Calculated properties

As2Te2Se (space group P2_1/m) by r2SCAN+D3(BJ) (remark: doubtful) -> electronic density of states near the Fermi level (within about 0.2 eV) 0.247 states/eV per atom
CaCo3SnGe (space group P-6m2), on the lattice of CaRh3SnGe by DFT (LDA) -> electronic density of states near the Fermi level (within about 0.2 eV) 1.233 states/eV per atom, maximum spin magnetic moment on a single atom 0.000 Bohr magnetons